Simulation summary

We ran PBEsol (partly with r2SCAN force constants) + T-matrix and Boltzmann transport on Fe on Si's site in 3C-SiC in F-43m (charge -1, 5 unpaired electrons, no free-carrier scattering, 1e20 defects/cm³) (remark: the same calculation in r2SCAN missed its lab check on dopants that give free carriers; the defect's scattering is probably a little low; leaves out scattering by the defect's spin or reorientation; may not be converged in the phonon mesh) and found that its κ_L at 200 K is 375 W/(m K), its κ_L at 400 K is 182 W/(m K) and its κ_L at 600 K is 126 W/(m K).